Within DFT-r2SCAN, In3Al2PAs4 (R3m) is found to have a ΔEf of -0.5 eV atom⁻¹.
V3Ir5 (Amm2) was studied in DFT-HSE06, where its ΔEf equals -0.6 eV atom⁻¹.
Rh2In3 (P-3m1) was studied in MACE-MPA-0 (machine-learned potential), where its ΔEf equals -0.4 eV atom⁻¹.
Within r²SCAN+rVV10, MgHg3SeTe2S (Pm) is found to have a ΔEf of -0.4 eV atom⁻¹.
MgNbCu4 (F-43m) was studied in DFT (LDA) (remark: doubtful: it includes the strain energy of another functional's geometry), where its ΔEf equals 0.1 eV atom⁻¹.
TaHf2W3 (P4/mmm) was studied in PET-OMat-S (machine-learned potential), where its ΔEf equals 0.1 eV atom⁻¹.
Within DFT-r2SCAN, MgHg2Zn3Te6 (P3m1) is found to have a ΔEf of -0.5 eV atom⁻¹.
Within DFT (LDA), ordered Sn0.625Si0.375 (Pm) (remark: doubtful: it includes the strain energy of another functional's geometry) is found to have a ΔEf of 0.1 eV atom⁻¹.
In2Ga3P3Bi2 (R3m) was studied in PET-MAD-S 1.6 (machine-learned potential), where its ΔEf equals -0.2 eV atom⁻¹.
Within DFT-PBEsol, BeCd3O4 (I-42m) is found to have a ΔEf of -1.4 eV atom⁻¹.
ZnGa4P4S (R3m) was studied in DFT-PBEsol, where its ΔEf equals -0.5 eV atom⁻¹.
Within rMS-RPBEl, Ag2B (P63/mmc) is found to have a ΔEf of 0.7 eV atom⁻¹.